Q: What does DFT-r2SCAN give for LaAgF4 [P4/mmm]?
A: The formation energy per atom is -3.33 eV/atom.

Q: What does DFT-HSE06 give for Gd2GeO5 [P2_1/c]?
A: The calculated bandgap is 5.63 eV.

Q: What does r2SCAN+rVV10 give for NbS3-HP [P2_1/m]?
A: The K0 is 47 GPa.

Task: estimate the DFT-HSE06 result for Cd4TeSe2S [I-42m].
Answer: calculated minimum direct energy gap 1.56 eV